Simulation summary

Task: estimate the harmonic transition-state theory on RPBE//rev-vdW-DF2 result for the reaction MoCp(CO)2(NO)* → Mo(CO)2(NO)* + (Cp)* on Mo(110) precovered with 11.4 O per nm² (A = 1.75 nm²) (remark: the layer rearranges into a higher form than its reference, and a lower one may exist; the layer has a lower arrangement that the search missed; may be too fast, as any rise to the separated fragments isn't counted).
Answer: decadic logarithm of the forward rate coefficient in s⁻¹ at 200 °C -23.9, decadic logarithm of the forward rate coefficient in s⁻¹ at 300 °C -17.4 and decadic logarithm of the forward rate coefficient in s⁻¹ at 400 °C -12.8

Q: What does DD-r2SCAN give for F on O's site next to Y on Hf's site in HfO2 (Pca21) (in its lowest form at each charge) (remark: the supercell may bias an open shell's anisotropy; not checked against measurements)?
A: The linear strain dependence of the formation energy under in-plane biaxial tension on (001), defect charge +1, Fermi level pinned at the valence band edge is -124 meV/% and the formation energy change per unit tensile strain under [100] uniaxial stress, q = +1, E_F at the valence band maximum is -35 meV/%.

Task: estimate the r2SCAN+rVV10 result for a supported Rh cluster of 4 atoms on α-SiO2(101) (cristobalite) with 4.9 single SiOH/nm² (most favorable adsorption geometry found, cluster unreacted with the surface) (remark: this method missed its lab check; may include a change of the surface itself; the intact adatom is only metastable; rests on an intact structure that is metastable against reacting with the surface).
Answer: per-atom dissociation energy of the supported cluster into isolated adatoms 1.52 eV and binding energy of one atom to the rest of the adsorbed cluster, relative to an isolated adatom (positive if bound) 2.44 eV

Task: estimate the DFT-r2SCAN result for an O atom (bonded to 1 Ga and 2 Zn; 3.36 Å from the defect) at an O vacancy holding one H (charge -1; as H on metal; the missing O was bonded to 3 Ga and 1 Zn; nearest metals Ga at 1.6 Å, Ga at 1.7 Å, Ga at 2.3 Å, Zn at 2.6 Å and Ga at 3.4 Å) in amorphous Ga-Zn oxide (Ga:Zn = 5:1) (remark: such values missed their lab check; a learned potential made the glass; metals trap two of the electrons).
Answer: C_Q (e²qQ/h) of ¹⁷O 5.06 MHz and η (EFG) 0.77

Task: estimate the PBEsol at r2SCAN's lattice result for a pair made of H in an interstitial position and H in an interstitial position in CuAu-type InGaAs2 (In/Ga ordered on alternating (001) planes (real alloy mostly random), charge state 0, Cs symmetry).
Answer: H–H bond length at the defect (64-site supercell, single k-point) 0.780 Å

Task: estimate the DFT-HSE06 result for an As vacancy near the interface of Al2O3 on Ga-terminated GaAs(001) (4.7 Å into the GaAs from interface 1, the upper cation-terminated (001) face of GaAs against Al2O3, at a site bonded to 4 Ga) (remark: one site in one model).
Answer: total spin moment in charge state -1 0.00 Bohr magnetons and shortest Ga···Ga separation across the vacancy, charge state -1 2.66 Å

Q: What does r2SCAN ΔSCF on r2SCAN+rVV10 geometries give for an S atom (bonded to H and C, and to 2 Co of the surface) of intact adsorbed BuSH on bare Co(0001) slab (1.19 nm⁻² coverage) (remark: not checked against measurements; at best metastable, as a reacted form is lower)?
A: The core-level S 2p3/2 binding-energy shift (relative to S bonded to H and C in gaseous BuSH, after adding the adsorbate-free surface's work function) is -0.20 eV, the initial-state part of the S 2p3/2 shift (relative to S bonded to H and C in gaseous BuSH, after adding the adsorbate-free surface's work function) is 3.01 eV and the final-state (screening) part of the S 2p3/2 shift (relative to S bonded to H and C in gaseous BuSH, after adding the adsorbate-free surface's work function) is -3.21 eV.

Q: What does optB88-vdW//rev-vdW-DF2 give for cyclo[CH2CH2CHCHCH](ad) → HCp(ad) + H(ad) on NiAl(100) (Al-terminated) (remark: not checked against measurements)?
A: The reaction energy E_rxn, non-interacting separate adsorbates is -0.46 eV.

Q: What does harmonic transition-state theory on r2SCAN+rVV10//rev-vdW-DF2 give for the reaction Ru(CH2CHCH2)2(cod)* → Ru(cyclo[CCH2CH2CHCHCH2CH2CH])(CH2CHCH2)2* + H* on Ru(0001) precovered with 10.1 H per nm² (1.59 nm² cell, cod: 1,5-cyclooctadiene) (remark: the same calculation in rev-vdW-DF2 missed its lab check on clean surfaces' barriers; the search may have missed a lower arrangement of the layer; may be too fast, as any rise to the separated fragments isn't counted)?
A: The decadic logarithm of the forward rate coefficient in s⁻¹ at 200 °C is 2.3, the decadic logarithm of the forward rate coefficient in s⁻¹ at 300 °C is 4.1 and the decadic logarithm of the forward rate coefficient in s⁻¹ at 400 °C is 5.4.

Q: What does HSE06 on r2SCAN geometries give for an O atom (bonded to 2 In and 2 Zn; 3.79 Å from the defect) at an O vacancy holding two H (charge +2; as one H on metal and a hydroxyl; the missing O was bonded to 3 In and 1 Zn; nearest metals In at 2.0 Å, Zn at 2.3 Å, In at 2.4 Å, In at 2.8 Å and Zn at 2.8 Å) in amorphous In-Ga-Zn oxide (In:Ga:Zn = 2:1:3) (remark: such values missed their lab check; a learned potential made the glass)?
A: The C_Q (e²qQ/h) of ¹⁷O is 3.53 MHz.

Task: estimate the harmonic transition-state theory on optB88-vdW//rev-vdW-DF2 result for the reaction CoCp(CO)2* → Co(CO)2* + (Cp)* on Co/Si-terminated CoSi(100) precovered with 1.9 (Cp) per nm² (A = 1.56 nm²) (remark: the same calculation in rev-vdW-DF2 missed its lab check on clean surfaces' barriers; the barrier may be far too high, as the path may not begin at the reactant's lowest pose; may be too fast, as any rise to the separated fragments isn't counted).
Answer: log10 of the probability of reaction per impinging gas molecule at 300 °C, provided the layer does not block it 0.0

Task: estimate the r2SCAN-D4/SMD//B3LYP-D4 result for aqueous H2O2 oxidation of Si–H in Si(SiH3)F2-H with NH3 present, a cluster model of Si (3 additional explicit water molecules, 1 M preassociated etchant, stepwise oxidation) (remark: this method missed its lab check; the change with temperature is unreliable).
Answer: log10 of the per-bond transition state theory rate in s⁻¹ at 80 °C with 1 M preformed etchant complex 6.1